| compound | system | functional | remark | shift of the Fermi level relative to the conduction band edge due to spin-orbit coupling (rigid-band undoped host, same electron count) [eV] |
|---|---|---|---|---|
| β-Ga₂O₃ (C2/m) with substitutional I_O at a concentration of 3.2×10²¹ cm⁻³ (5.56% of O sites) | periodic array of neutral dopants, site beside 3 Ga (1 of them tetrahedral), at the undoped r2SCAN lattice | r²SCAN | not checked against measurements | 0.000 |
| tin-doped Ga₂O₃ in the α (R-3c) phase (Sn on 3.12% of Ga sites, 1.3×10²¹ Sn atoms per cm³) | neutral dopants in a periodic supercell, undoped r2SCAN lattice parameters | r²SCAN | not checked against measurements | 0.000 |
| bulk AlP (F-43m) in which 3.12% of the aluminum sites are occupied by silicon (impurity density 7.6×10²⁰ cm⁻³) | neutral dopants in a periodic supercell, undoped r2SCAN lattice parameters | r²SCAN | not checked against measurements | 0.000 |